Simulation summary

Na2MgCoF6 (space group R3) was studied in MACE-MPA-0 (machine-learned potential), where its single-crystal elastic constant C44 equals 35.04 GPa, its largest normal-mode wavenumber at the simulation cell's Brillouin-zone center equals 464.6 cm-1, its Voigt-Reuss-Hill Poisson ratio ν_VRH equals 0.290, its speed of sound (longitudinal, polycrystalline) equals 5.768 km/s, its aggregate shear-wave velocity VS equals 3.135 km/s and its elastic-constant Debye temperature TD equals 450.3 K.

Within r2SCAN+rVV10, a P atom occupying a S lattice site (site 2 of 4) in Bi4SnS7 (space group P-3m1, trigonal) (substituted fraction x = 1/21) is found to have a total spin moment per cell of 1 Bohr magnetons and a maximum site-projected spin moment of 0.183 Bohr magnetons.

Within r2SCAN meta-GGA, a neutral Y-site vacancy (site 1 of 2) in Ga3ZnY2 (space group P3m1, trigonal) (calculated in a cell of 24 atoms) is found to have a density of states within about 0.4 eV of the Fermi energy of 0.314 states/eV per atom.

Co8Ti (space group I4/mmm, tetragonal) was studied in r2SCAN meta-GGA (remark: doubtful), where its length of lattice vector a equals 7.556 angstrom, its unit-cell parameter c equals 3.549 angstrom, its crystallographic density Dx equals 8.512 g/cm³, its average nearest-neighbor distance equals 2.435 angstrom and its smallest interatomic separation equals 2.414 angstrom.

A S atom occupying a Te lattice site (site 2 of 5) in ordered Sn0.125Ge0.875Se0.375Te0.625 (space group Pm, monoclinic) (substituted fraction x = 1/10) was studied in SG4 (remark: doubtful: it includes the strain energy of another functional's geometry), where its ΔE_sub equals -0.23 eV.

A neutral Se-site vacancy (site 3 of 3) in Zn7SSe6 (space group Imm2, orthorhombic) (28-atom supercell, elemental reference states) was studied in r2SCAN+D4, where its E_form equals 3.95 eV.

A Cr atom occupying a Pd lattice site in pyrite-type PdSe2 (substituted fraction x = 1/8) was studied in DFT-LDA (remark: doubtful: it includes the strain energy of another functional's geometry), where its ΔE_sub equals 0.29 eV.

Within r2SCAN meta-GGA, RuCaC (space group P4/nmm, tetragonal) is found to have a length of lattice vector a of 3.759 angstrom, a unit-cell parameter c of 8.089 angstrom, a crystallographic density Dx of 4.450 g/cm³, an average nearest-neighbor distance of 2.391 angstrom and a mean separation ⟨d⟩ between carbon and its 4 closest neighbors of 2.066 angstrom.

Within r2SCAN meta-GGA, a neutral Sr-site vacancy in ordered SrAg2Sb0.5As1.5 (space group P-4m2, tetragonal) (calculated in a cell of 30 atoms) is found to have an average outward relaxation of the first-neighbor shell around the defect of -0.022 angstrom and a largest displacement of a host atom of 0.085 angstrom.

L12 TiPt3 (space group Pm-3m) was studied in v2-sregTM, where its density of states within about 0.4 eV of the Fermi energy equals 0.746 states/eV per atom.

Within r2SCAN meta-GGA, ordered Rb0.5K0.5MgSb (space group P4mm, tetragonal) is found to have a single-crystal elastic constant C44 of 10.10 GPa, a Voigt-Reuss-Hill Poisson ratio ν_VRH of 0.242, a speed of sound (longitudinal, polycrystalline) of 3.514 km/s, an aggregate shear-wave velocity VS of 2.049 km/s and an elastic-constant Debye temperature TD of 210.6 K.

A sheet of Ag2BrCl3 (space group Pm) (5 layers) was studied in v2-sregTM (remark: doubtful), where its workfunction equals 6.89 eV.

Within MS-PBEl, Pb3S2Br2(110) surface (space group C2/m, monoclinic) (slab thickness = 8.0 Å) is found to have an electron affinity of 3.20 eV.

A Cu atom occupying an Ir lattice site (next to 4 Ir and 8 Ta) in Ir4WTa3 (space group Pmmm, orthorhombic) (substituted fraction x = 1/16) was studied in DFT (PBEsol), where its density of states within about 0.4 eV of the Fermi energy equals 0.634 states/eV per atom.

A neutral Ti vacancy in ZrTiSn (space group P31m) (27-atom cell) was studied in MVS, where its density of states within about 0.4 eV of the Fermi energy equals 0.754 states/eV per atom.

Within DFT-LDA, MgLa2Zn3In4 (space group C222) is found to have a density of states within about 0.4 eV of the Fermi energy of 0.344 states/eV per atom.

A Zr atom occupying a Ti lattice site in TiSiC2 (space group P6_3mc, hexagonal) (substituted fraction x = 1/8) was studied in r2SCAN meta-GGA, where its calculated largest gap near EF equals 1.325 eV and its calculated ε(lowest unoccupied) − ε(highest occupied) equals 1.325 eV.

Within DFT (PBEsol), the (001) surface of LaBi2Sb2 (space group Cmcm) (9.5 Å film) is found to have an average nearest-neighbor distance of 3.027 angstrom, a height difference between the highest and lowest nuclei in the film of 9.106 angstrom and a smallest interatomic separation of 2.940 angstrom.

Within HSE06 hybrid DFT, ordered Ta0.75Nb0.25Pt2 (space group Immm, orthorhombic) (remark: doubtful: it includes the strain energy of another functional's geometry) is found to have a mixing energy relative to TaPt2 and NbPt2 in the I4/mmm structure of -0.229 meV atom⁻¹.

An Au atom occupying a Cu lattice site in L12 ZnCu3 (substituted fraction x = 1/24) was studied in r2SCAN meta-GGA, where its density of states within about 0.4 eV of the Fermi energy equals 0.271 states/eV per atom.

Within r2SCAN+D3(BJ), zincblende GaP (space group F-43m, cubic) is found to have a calculated largest gap near EF of 1.822 eV and a calculated ε(lowest unoccupied) − ε(highest occupied) of 1.822 eV. Experimentally, it has a band gap of 2.25 eV (zincblende, 300 K).

BaMgSi (space group Pnma) was studied in revPBE0, where its calculated energy band gap equals 0.95 eV.

ordered W0.8Mo0.2S1.2Te0.8 (space group Cm, monoclinic) was studied in HISS+SOC, where its calculated direct band gap equals 1.459 eV and its harmonic average of the effective mass of holes over crystal directions equals 0.825 mₑ.

MoTi2SeTe5 (space group Cm, monoclinic) was studied in HSE06 hybrid DFT, where its density of states within about 0.4 eV of the Fermi energy equals 0.496 states/eV per atom.